| Compound | Space group | System | Theory | Remark | Result |
|---|---|---|---|---|---|
| 4H-SiC (P63mc) doped with 7.6×10²⁰ cm⁻³ P (1.56% of the Si sublattice) | - | periodic array of neutral dopants, site beside 4 C (quasi-cubic), at the undoped r2SCAN lattice, site symmetry 3m | r2SCAN | not checked against measurements; another form is close in energy, and other methods may prefer it | shift of the Fermi level relative to the conduction band edge due to spin-orbit coupling (rigid-band undoped host, same electron count) 0.000 eV |
| gaseous AsOF2 | - | name: difluorooxoarsenic | CCSD(T)//ωB97X-D3(BJ) | not checked against measurements | vertical ionization energy 12.05 eV; IE_ad 10.70 eV; EA (vertical) 3.83 eV; EA (adiabatic) 4.13 eV; vertical photodetachment energy of the anion 4.46 eV |
| IrAl | #221 | freestanding 1.91-nm-thick (110)-oriented thin film, 9 monolayers, 300 K, transport along [001] | RPBE on rescaled r2SCAN geometries | not checked against measurements | width-normalised ballistic conductance for a chemical potential shift of -0.2 eV 13.5 G₀/nm; width-normalised ballistic conductance for a chemical potential shift of -0.1 eV 12.6 G₀/nm; width-normalised ballistic conductance for a chemical potential shift of +0.1 eV 11.4 G₀/nm; width-normalised ballistic conductance for a chemical potential shift of +0.2 eV 11.0 G₀/nm |
| ZnInGaO4 | R3m | Au on In's site | DD-RSH-CAM | - | ZPL of the conduction-band-to-defect transition (initial charge state +2) 2.35 eV; lattice relaxation energy for electron capture by the +2 charge state 1.44 eV; avg. phonon energy (e⁻ capture at q = +2) 68 meV; S (Huang–Rhys, lower bound) for e⁻ capture at q = +2 21.3; classical CC-diagram barrier to nonradiative electron trapping by a defect of charge +2 0.14 eV; emission maximum assuming radiative electron capture by a center of charge +2 0.91 eV |
| α-NaHg | - | relaxed using the r2SCAN functional, c the shortest axis and b the longest | PBEsol | - | ballistic-limit conductance per cross-sectional area, current crossing the (001) plane 0.485 ×10¹⁵ S/m²; ballistic-limit conductance per cross-sectional area, current crossing the (100) plane 0.449 ×10¹⁵ S/m²; ballistic-limit conductance per cross-sectional area, current crossing the (010) plane 0.284 ×10¹⁵ S/m²; ballistic-limit conductance per cross-sectional area, current crossing the (110) plane 0.416 ×10¹⁵ S/m²; ballistic-limit conductance per cross-sectional area, current crossing the (101) plane 0.497 ×10¹⁵ S/m²; ballistic-limit conductance per cross-sectional area, current crossing the (011) plane 0.458 ×10¹⁵ S/m² |
| bare Si(100), with buckled dimers (p(2×2)) | - | C atom (in C4H10N; bonded to 3 H and C; one of 2 alike) of reacted SiH3(NEt2) (split into SiH3 (on Si) and C4H10N (on Si)), coverage 0.85 per nm² | HSE06 ΔSCF on r2SCAN+rVV10 geometries | not checked against measurements; other products may be lower | core-level C 1s binding-energy shift (relative to C bonded to 3 H and C in gaseous SiH3(NEt2)) -0.88 eV |
| the gas-phase dissociative ionization e⁻ + WO2Et2 → W(O)Et2 + O⁺ + 2 e⁻ | - | - | B2GP-PLYP-D3(BJ)//ωB97X-D3(BJ) | not checked against measurements; a ground state's spin is unsure | thermochemical threshold at 0 K 21.47 eV |
| otherwise H-terminated Ge(001)-2×1 | - | band of the antisymmetric deformation of SiH3 bonded to Ge (4 modes per cell) at the reacting site after the step Si2H6(g) → SiH3* + SiH3* (at the two atoms of one dimer (bare Ge and bare Ge)), simulation cell of 2.6 nm² | r2SCAN+rVV10 | not checked against measurements; this method's intensities are noisy on Si and Ge, and weak ones by twofold or more; the product may have lower forms | IIR per cell (E ⊥ surface) 9.6 km/mol |
| single Cu impurity atom in glassy SiO₂ with 1 OH group to 6 Si | - | +1 charge state, average over supercells | r2SCAN+rVV10 on r2SCAN geometries | not checked against measurements; the glass is a bond-switching model | barrier for 10 Å migration out of its deepest site 0.96 eV |
| the gas-phase reaction WO2F → WO2 + F | - | - | CCSD(T)//PBE0-D3(BJ) | - | ΔH_rxn at 298 K 583.0 kJ/mol |
| Pd5CdSe | P4/mmm | r2SCAN structure | r2SCAN + SOC | - | ballistic-limit conductance per cross-sectional area, current crossing the (001) plane 0.287 ×10¹⁵ S/m²; ballistic-limit conductance per cross-sectional area, current crossing the (100) plane 0.288 ×10¹⁵ S/m²; ballistic-limit conductance per cross-sectional area, current crossing the (110) plane 0.292 ×10¹⁵ S/m²; ballistic-limit conductance per cross-sectional area, current crossing the (101) plane 0.306 ×10¹⁵ S/m²; ballistic-limit conductance per cross-sectional area, current crossing the (111) plane 0.297 ×10¹⁵ S/m² |
| gas-phase reaction BiMe2(OtBu) → BiMe2 + OtBu | - | - | r2SCAN-D4//PBE0-D3(BJ) | not checked against measurements | ΔH_diss(298 K) of the bond 243.2 kJ/mol |
| TiSi₂ | #70 | vacancies created by randomly removing Si atoms, 4% of Si sites, equivalent to 2.9 per 100 total lattice sites, no thermal vibrations, isotropic average | PBEsol + Kubo-Greenwood | not checked against measurements | electrical resistivity in the T → 0 limit 64.4 μΩ·cm; specific residual resistivity of the defects ρ0/c 23 μΩ cm per % of sites |
| acetic acid adsorbed on amorphous Al2O3 with 7.2 OH per nm² | - | molecular adsorption, coverage 0.90 nm⁻² | r2SCAN+rVV10 | not checked against measurements; one small patch, and a learned potential made the glass; the surface is metastable, as it has a lower form | adsorption energy (negative if bound) -1.43 eV |
| ZnS | F-43m | coherent twin boundary on (111), a rotation twin, under 3% tensile strain along the plane's normal, counting the work against that constant stress, repeated every 36 Å | TASK on r2SCAN geometries | not checked against measurements; a shift away from the gap comes only from the repetition | calculated narrowing of the energy gap Eg -0.005 eV; valence-band offset relative to the perfect crystal (positive when the edge is higher) 0.002 eV; conduction-band-edge shift with respect to the defect-free crystal, ΔE_CBM 0.007 eV |
| non-crystalline HfO₂ with 6.7 surface OH groups per square nanometer | - | H2O adsorbed on a full inhibitor layer of benzenethiol (bound by PhSH + OH* → C6H5S* + H2O; 4.2 per nm²), 10 Pa gas pressure, 1.19 nm² cell | transition-state theory on rev-vdW-DF2//r2SCAN+rVV10 | r2SCAN+rVV10 missed its lab check on layers' densities and losses; one patch of a glass that a learned potential made | log10(equilibrium coverage) of the molecularly adsorbed species at 250 °C, as a fraction of sites and with reactions neglected -3.5 |
| seventh intermediate in the aqueous cleavage of the Si-N bond of Si(NH2)F2-NHSiH3 (a cluster model of silicon nitride) by water (helped by H3PO4) | - | 3 further explicit waters, etchant at 1 mol/L, associative path; at this point: adduct | ωB97M-V/SMD//B3LYP-D4 | - | Si-N Wiberg bond order (bond to the leaving group) 0.44; intrinsic atomic orbital partial charge on the central silicon atom 1.88 e; leaving N atom charge (IAO) -0.92 e |
| Ir(111), with a quarter layer of O in fcc hollows (2×2) | - | O atom (bonded to C) of intact adsorbed COS, coverage 0.98 per nm² | r2SCAN ΔSCF on r2SCAN+rVV10 geometries | its lab check passed, but had no case like this; at best metastable, as a reacted form is lower | O 1s binding energy (referenced to the Fermi level, calibrated to one measured line) 530.17 eV |
| bare Ru(0001) surface | - | reaction [CH3S]* + Hf(NMe2)4 → NMe2* + [CH3S]Hf(NMe2)3 (Hf(NMe2)4 = tetrakis(dimethylamido)hafnium) at a full inhibitor layer of methanethiol (bound by MeSH → CH3S* + ½ H2; 6.3 per nm²), 10 Pa gas pressure, 1.57 nm² cell | transition-state theory on r2SCAN+rVV10 | not checked against measurements; with estimated vibrations | log10 of the prefactor of the reaction from the adsorbed state in s⁻¹ at 250 °C 8.6; log10 of the forward rate constant from the adsorbed state (s⁻¹) at 250 °C -10.7 |
| OsAl | Pm-3m | interstitial H, most stable site, H next to 2 Os and 2 Al | r2SCAN | - | minimum H-Os distance 1.70 Å; minimum H-Al distance 1.84 Å; distance between the H atom and the closest Os site of the perfect lattice 1.63 Å |
| gaseous SOF4 | - | name: thionyl tetrafluoride | r2SCAN-D4//ωB97X-D3(BJ) | not checked against measurements | vertical ionization energy 12.86 eV; IE_ad 11.93 eV; vertical photodetachment energy of the anion 4.36 eV |
| aqueous cleavage of the Si-N bond of Si(OH)3-NH2 (a cluster model of silicon nitride) by acetic acid | - | associative pathway, 3 additional explicit waters, etchant concentration 1 mol/L | ωB97M-V/SMD//B3LYP-D4 | this method missed its lab check | relative Gibbs energy of the pre-reactive complex (25 °C, separated reactants as zero) 9.1 kJ/mol; Gibbs free energy of the first transition state (Si-O bond formation) relative to the separated reactants at 25 °C 17.6 kJ/mol; ΔG(INT) vs. separated reactants (adduct, 25 °C) -14.9 kJ/mol; ΔG of TS2 vs. separated reactants (Si–N cleavage, 25 °C) 10.1 kJ/mol; free energy of the product complex with respect to the isolated reactants at 25 °C -14.3 kJ/mol |
| electron-induced cleavage of a free FeO(OH) molecule into neutral FeO, the OH⁺ fragment ion and 2 outgoing electrons | - | - | ωB97M-V//ωB97X-D3(BJ) | not checked against measurements; a ground state's spin is unsure | thermochemical threshold at 0 K 16.75 eV |
| oxidative addition reaction PtCl₂(CO) + NH₃ → PtH(NH₂)Cl₂(CO) in the gas phase | - | - | CCSD(T)//ωB97X-D3(BJ) | the same calculation in ωB97M-V missed its lab check on transition metals' reaction enthalpies | heat of reaction ΔH at 298 K 14.2 kJ/mol |